Computed values

Formula  Symmetry  Case  Functional  Remark  Result
Mg3Cd3S3Te2Se  P31m  -  DFT-PBE  -  cell volume per atom 28.6 Å³/atom
SrTiO₃  P6₃/mmc, #194  neutral O vacancy defect (VO) (6-fold site), 30-atom supercell  DFT (r2SCAN)  doubtful: the moment doesn't fit the electron count, so bands are partly filled on this k-mesh  total spin magnetic moment of the cell 1.107 Bohr magnetons; max. atomic spin moment ms 0.111 Bohr magnetons
In3Al2BN6  P31m  -  DFT-PBE  -  electron effective mass 0.14 mₑ
ilmenite NiTiO₃  R3̄, #148  In on the Ti site (InTi), 1 in every 8 substituted  DFT-PBEsol  -  unit-cell edge length a 5.035 angstrom; lattice parameter c 13.56 angstrom; average distance from the dopant site to its 6 nearest neighbors 2.170 angstrom; ΔV_atom/V_atom 1.208 %